DFT results

When intermetallic ScZrPd₆ (P6₃/mmc, #194) is calculated with r²SCAN, the net magnetic moment is 0.00 μB/atom.

When SbSiSe₃ (R-3, #148) is calculated with r2SCAN+rVV10, the bulk modulus is 29 GPa.

We ran r2SCAN+rVV10 on zinc tin oxide (ZnSnO₂) (P4₂/m, #84) and found that its net magnetic moment is 0.00 μB/atom.

When intermetallic Ta₄Ag₇Al₂₉ (P4/mmm, #123) is calculated with r²SCAN, the density is 5.80 g/cm³, the energy above competing phases is 127 meV/atom, the cohesive energy is 3.94 eV/atom and the states at Fermi level is 0.40 per eV per atom.

We ran a fit to the RPA's screening (on r2SCAN's bands) on rutile germania (P4₂/mnm, #136) and found that its inverse range of the screening is 1.52 Å⁻¹.

When the (100) surface of sulvanite-type Cu3VTe4 (P-43m) is calculated with r2SCAN+rVV10, the surface energy is 0.58 J/m2.

We ran r²SCAN on NaBiP₂Se₆ (P2₁, #4) and found that its bulk modulus is 21 GPa.

When intermetallic Mg₃Rh₄Al (Im-3m, #229) (spin-orbit: if heavy) is calculated with phonons alone in r2SCAN, at 300 K, the phonon-limited resistivity at 300 K in r2SCAN, with any correction for spin-orbit coupling is 4.10 μΩ cm and the mean free path of electrons at 300 K in r2SCAN, with any correction for spin-orbit coupling is 25.0 nm.